| compound | space group | system | theory | remark | aggregate compressional wave velocity VP [km/s] | polycrystalline transverse sound velocity [km/s] | ΘD (elastic) [K] | observed |
|---|---|---|---|---|---|---|---|---|
| cubic SrMg | Pm-3m, #221 | - | MACE-MPA-0 (machine-learned potential) | - | 3.899 | 2.341 | 232.1 | - |
| cubic VCsCl6 | F-43m, #216 | - | PET-OMat-S (machine-learned potential) | - | 1.663 | 0.746 | 76.00 | - |
| tetragonal IrFe3 | P4/mmm, #123 | - | r2SCAN meta-GGA | - | 5.514 | 2.976 | 423.4 | - |
| antifluorite magnesium germanide | - | same cell size and shape as Mg2Si | PET-OMat-S (machine-learned potential) | - | 5.985 | 3.596 | 425.9 | unstrained Mg2Ge (Fm-3m): Debye temperature = 492 K (single crystal, from elastic constants) |
| cubic Al2Ni | Fm-3m, #225 | - | PET-OMat-S (machine-learned potential) | - | 6.173 | 3.015 | 406.7 | - |
| FeAlGe | I4mm | - | DFT (PBEsol) | - | 6.309 | 3.569 | 504.3 | - |
| cubic GaRu3 | Pm-3m, #221 | same cell size and shape as Fe3Ga | SevenNet-0 (machine-learned potential) | - | 6.347 | 2.421 | 354.8 | - |
| cubic U3As4 | I-43d, #220 | - | PET-OMat-S (machine-learned potential) | - | 3.857 | 2.133 | 253.0 | - |
| CoPt5 | P4/mmm | - | DFT (PBEsol) | - | 4.418 | 2.071 | 285.7 | - |
| cubic Au7Fe | Fm-3m, #225 | - | MACE-MPA-0 (machine-learned potential) | - | 2.987 | 1.085 | 141.0 | - |
| tetragonal PbAlMn | P4/nmm, #129 | - | DFT (PBEsol) | - | 4.029 | 2.335 | 293.7 | - |
| Ba6SnO8 | Fm-3m | - | DFT (PBEsol) | - | 4.721 | 2.544 | 309.6 | - |
| cubic cadmium oxide (CdO) | Fm-3m, #225 | - | DFT-LDA | - | 5.210 | 2.445 | 353.9 | Debye temperature = 255 K (NaCl structure, diffraction, neutral-atom scattering factors, X-ray Debye-Waller factors) |
| cubic BiGaNb6 | Pm-3, #200 | - | PET-MAD-S 1.6 (machine-learned potential) | doubtful: the cell is unstable against strain in DFT | 5.039 | 2.756 | 347.4 | - |
| cubic SnMg2Se4 | Fd-3m, #227 | - | MACE-MPA-0 (machine-learned potential) | - | 4.124 | 2.114 | 239.3 | - |
| TaSb | P213 | - | PET-OMat-S (machine-learned potential) | - | 4.068 | 2.020 | 247.8 | - |
| auricupride (Cu3Au) | - | - | SevenNet-l3i5 (machine-learned potential) | - | 4.045 | 1.747 | 247.2 | Debye temperature = 285 K (calorimetric, ordered) |
| orthorhombic Ag6CuCo5 | Cmmm, #65 | - | DFT (PBEsol) | - | 4.595 | 2.247 | 313.0 | - |
| cubic AlLaSe3 | Pm-3m, #221 | - | SevenNet-l3i5 (machine-learned potential) | - | 4.784 | 2.621 | 301.7 | - |
| cubic InIrNbLi | F-43m, #216 | - | PET-OMAD-S (machine-learned potential) | - | 4.726 | 2.368 | 316.1 | - |
| B2 VMn | - | - | PET-OMat-S (machine-learned potential) | - | 7.113 | 3.942 | 573.5 | - |
| cubic Sn4Cu4La3 | I-43m, #217 | - | PET-OMat-S (machine-learned potential) | - | 3.512 | 1.490 | 174.9 | - |
| cubic InCr4Mo | F-43m, #216 | - | PET-OMat-S (machine-learned potential) | - | 6.191 | 3.262 | 454.2 | - |
| cubic RuMo15 | Pm-3m, #221 | - | PET-OMat-S (machine-learned potential) | - | 6.178 | 3.243 | 431.4 | - |
| cubic PtSTe | F-43m, #216 | - | PET-OMAD-S (machine-learned potential) | - | 3.287 | 1.665 | 191.2 | - |
| orthorhombic Au4FeV | Cmmm, #65 | - | DFT (PBEsol) | doubtful | 3.745 | 1.642 | 221.0 | - |
| cubic In4AgCu3Hf4Mg4 | P-43m, #215 | - | PET-MAD-S 1.6 (machine-learned potential) | - | 3.897 | 1.939 | 243.1 | - |
| cubic FeMnNbHf | F-43m, #216 | - | PET-OMat-S (machine-learned potential) | - | 5.271 | 2.748 | 371.9 | - |
| rhombohedral FeBaSb2O6 | R3, #146 | - | DFT (PBEsol) | doubtful | 3.494 | 1.567 | 209.5 | - |
| cubic PdCoTi6 | Pm-3, #200 | - | MACE-MPA-0 (machine-learned potential) | - | 5.503 | 2.497 | 337.1 | - |
| cubic Cu3MoTe4 | P-43m, #215 | - | MACE-MPA-0 (machine-learned potential) | - | 2.768 | 1.683 | 186.2 | - |
| cubic Ni3MnS4 | P-43m, #215 | - | PET-OMat-S (machine-learned potential) | - | 4.275 | 2.247 | 289.8 | - |